{"compound": "amorphous Ge30Te38Se32", "method": "r2SCAN+rVV10", "remark": "a learned potential made the glass; this method failed its lab check; its conductivities tend to be low", "κ_AF(300 K) [W/(m·K)]": 0.132, "300 K thermal diffusivity [mm²/s]": 0.108}
{"compound": "Ge₁₇Si₄₁Te₄₂ glass (at.%)", "method": "r2SCAN+rVV10", "remark": "a learned potential made the glass; this method failed its lab check; its conductivities tend to be low", "κ_AF(300 K) [W/(m·K)]": 0.162, "300 K thermal diffusivity [mm²/s]": 0.126}
{"compound": "HfO₂–MgO glass (84 mol% HfO₂, 16 mol% MgO)", "method": "r2SCAN+rVV10", "remark": "a learned potential made the glass; this method failed its lab check; its conductivities tend to be low", "κ_AF(300 K) [W/(m·K)]": 0.846, "300 K thermal diffusivity [mm²/s]": 0.327}
{"compound": "amorphous Si54Li30Al16 oxide", "method": "r2SCAN+rVV10", "remark": "a learned potential made the glass; this method failed its lab check; its conductivities tend to be low", "κ_AF(300 K) [W/(m·K)]": 1.02, "300 K thermal diffusivity [mm²/s]": 0.495}
{"compound": "amorphous Si12Te88", "method": "r2SCAN+rVV10", "remark": "a learned potential made the glass; this method failed its lab check; its conductivities tend to be low", "κ_AF(300 K) [W/(m·K)]": 0.120, "300 K thermal diffusivity [mm²/s]": 0.110}
{"compound": "TiO₂–HfO₂–Al₂O₃ glass (43.8 mol% TiO₂, 37.9 mol% HfO₂, 18.3 mol% Al₂O₃)", "method": "r2SCAN+rVV10", "remark": "a learned potential made the glass; this method failed its lab check; its conductivities tend to be low", "κ_AF(300 K) [W/(m·K)]": 0.970, "300 K thermal diffusivity [mm²/s]": 0.379}
{"compound": "HfO₂–BaO glass (80 mol% HfO₂, 20 mol% BaO)", "method": "r2SCAN+rVV10", "remark": "a learned potential made the glass; this method failed its lab check; its conductivities tend to be low", "κ_AF(300 K) [W/(m·K)]": 0.690, "300 K thermal diffusivity [mm²/s]": 0.301}
{"compound": "SnO₂–WO₃–In₂O₃ glass (79.8 mol% SnO₂, 13.8 mol% WO₃, 6.4 mol% In₂O₃)", "method": "r2SCAN+rVV10", "remark": "a learned potential made the glass; this method failed its lab check; its conductivities tend to be low", "κ_AF(300 K) [W/(m·K)]": 0.741, "300 K thermal diffusivity [mm²/s]": 0.310}
{"compound": "amorphous Si53Zr21La14P12 oxide", "method": "r2SCAN+rVV10", "remark": "a learned potential made the glass; this method failed its lab check; its conductivities tend to be low", "κ_AF(300 K) [W/(m·K)]": 0.654, "300 K thermal diffusivity [mm²/s]": 0.341}
{"compound": "Nb₂O₅–HfO₂ glass (61.3 mol% Nb₂O₅, 38.7 mol% HfO₂)", "method": "r2SCAN+rVV10", "remark": "a learned potential made the glass; this method failed its lab check; its conductivities tend to be low", "κ_AF(300 K) [W/(m·K)]": 0.722, "300 K thermal diffusivity [mm²/s]": 0.335}
{"compound": "amorphous Ge47Te36Se17", "method": "r2SCAN+rVV10", "remark": "a learned potential made the glass; this method failed its lab check; its conductivities tend to be low", "κ_AF(300 K) [W/(m·K)]": 0.165, "300 K thermal diffusivity [mm²/s]": 0.122}
{"compound": "amorphous Ge35As33Se32", "method": "r2SCAN+rVV10", "remark": "a learned potential made the glass; this method failed its lab check; its conductivities tend to be low", "κ_AF(300 K) [W/(m·K)]": 0.196, "300 K thermal diffusivity [mm²/s]": 0.130}
{"compound": "Ge₂₄Te₇₆ glass (at.%)", "method": "r2SCAN+rVV10", "remark": "a learned potential made the glass; this method failed its lab check; its conductivities tend to be low", "κ_AF(300 K) [W/(m·K)]": 0.123, "300 K thermal diffusivity [mm²/s]": 0.110}
{"compound": "SnO₂–Ga₂O₃–In₂O₃ glass (83 mol% SnO₂, 12.3 mol% Ga₂O₃, 4.7 mol% In₂O₃)", "method": "r2SCAN+rVV10", "remark": "a learned potential made the glass; this method failed its lab check; its conductivities tend to be low", "κ_AF(300 K) [W/(m·K)]": 0.841, "300 K thermal diffusivity [mm²/s]": 0.338}
{"compound": "amorphous Zr37Hf27Ti19La17 oxide", "method": "r2SCAN+rVV10", "remark": "a learned potential made the glass; this method failed its lab check; its conductivities tend to be low", "κ_AF(300 K) [W/(m·K)]": 0.872, "300 K thermal diffusivity [mm²/s]": 0.353}
{"compound": "Si₀.₇₈Zr₀.₂₂O₁.₄₃N₀.₃₈ glass", "method": "r2SCAN+rVV10", "remark": "a learned potential made the glass; this method failed its lab check; its conductivities tend to be low", "κ_AF(300 K) [W/(m·K)]": 0.850, "300 K thermal diffusivity [mm²/s]": 0.432}
{"compound": "B₅₀Si₅₀ glass (ρ = 2.318 g/cm³)", "method": "r2SCAN+rVV10", "remark": "a learned potential made the glass; this method failed its lab check; its conductivities tend to be low", "κ_AF(300 K) [W/(m·K)]": 0.755, "300 K thermal diffusivity [mm²/s]": 0.375}
{"compound": "C₄₂H₅N₂₈Si₂₅ glass (ρ = 2.903 g/cm³)", "method": "r2SCAN+rVV10", "remark": "a learned potential made the glass; the alloy has partly unmixed; this method failed its lab check; its conductivities tend to be low", "κ_AF(300 K) [W/(m·K)]": 1.45, "300 K thermal diffusivity [mm²/s]": 0.698}
{"compound": "amorphous Sb10Se69Te21", "method": "r2SCAN+rVV10", "remark": "a learned potential made the glass; this method failed its lab check; its conductivities tend to be low", "κ_AF(300 K) [W/(m·K)]": 0.141, "300 K thermal diffusivity [mm²/s]": 0.112}
{"compound": "amorphous Si71H19O10 at 2.207 g/cm³", "method": "r2SCAN+rVV10", "remark": "a learned potential made the glass; this method failed its lab check; its conductivities tend to be low", "κ_AF(300 K) [W/(m·K)]": 0.601, "300 K thermal diffusivity [mm²/s]": 0.344}
{"compound": "amorphous In56Sn37Ge7 oxide", "method": "r2SCAN+rVV10", "remark": "a learned potential made the glass; this method failed its lab check; its conductivities tend to be low", "κ_AF(300 K) [W/(m·K)]": 0.786, "300 K thermal diffusivity [mm²/s]": 0.318}
{"compound": "Zr₀.₉La₀.₁ON₀.₆₄ glass", "method": "r2SCAN+rVV10", "remark": "a learned potential made the glass; this method failed its lab check; its conductivities tend to be low", "κ_AF(300 K) [W/(m·K)]": 0.932, "300 K thermal diffusivity [mm²/s]": 0.400}
{"compound": "amorphous Ta54Nb21Zr15Hf10 oxide", "method": "r2SCAN+rVV10", "remark": "a learned potential made the glass; this method failed its lab check; its conductivities tend to be low", "κ_AF(300 K) [W/(m·K)]": 0.740, "300 K thermal diffusivity [mm²/s]": 0.325}
{"compound": "Si₁₅Se₈₅ glass (at.%)", "method": "r2SCAN+rVV10", "remark": "a learned potential made the glass; this method failed its lab check; its conductivities tend to be low", "κ_AF(300 K) [W/(m·K)]": 0.125, "300 K thermal diffusivity [mm²/s]": 0.102}